When CH3CHI adsorbed on Rh(111) with a precoverage of 3.0 CH2CHCH2 nm⁻² (in-plane cell area 1.01 nm²) is calculated with optB88-vdW//rev-vdW-DF2 (remark: the same calculation in rev-vdW-DF2 missed its lab check on clean surfaces; the layer rearranges into a higher form than its reference, and a lower one may exist; an adsorbed state may be short-lived), the energy of formation from CH4(g), HI(g) and H2(g) is 1.11 eV.